Calculated properties

| Formula | Space group | Case | Method | Remark | Result | expt. |
|---|---|---|---|---|---|---|
| Sn2SSe3 | P2/m | +2.4% biaxial strain in the (001) plane | optB88-vdW | doubtful: the gap is so narrow that the bands may be inverted | me* 0.07 mₑ | - |
| CsCl-type RuSi | Pm-3m | - | PET-OMat-S (machine-learned potential) | - | ΔEf -0.62 eV/atom | RuSi (phase not stated): formation enthalpy = -84.098 kJ/mol, or -0.43581 eV/atom |
| MgCd₂PbO₄ | Amm2 | - | MACE-MPA-0 (machine-learned potential) | - | ΔEf -1.46 eV/atom | - |
| alpha-quartz silicon(IV) oxide | - | +2.25% biaxial strain in the (0001) plane, other dimensions held | PET-OMAD-S (machine-learned potential) | - | ΔE vs. the undeformed cell 3.317 meV/atom; average of the two in-plane principal stresses (tension taken as positive) 1.727 GPa | - |
| CsCl-type MgRh | Pm-3m | - | GGA-PBEsol | - | theoretical density 7.205 g cm⁻³; mean NN distance 2.670 Å; a 3.084 Å; average nearest-neighbor distance at the 8-coordinate Mg site 2.670 Å | a = 3.099 Å (CsCl type, 298 K) |
| GeSi₃O₈ | P2/m | +2% uniaxial strain along [100] | PET-MAD-S 1.6 (machine-learned potential) | - | ΔE vs. the undeformed cell 2.912 meV/atom; uniaxial stress (tension positive) 5.644 GPa | - |
| CsAu₂Br₃ | Cmcm | - | PET-OMat-S (machine-learned potential) | without LO-TO splitting | highest-frequency Γ mode without LO–TO splitting 188 1/cm | - |
| Mg₂HfGeO₆ | R3 | - | DFT-LDA | - | ΔEf -3.05 eV/atom | - |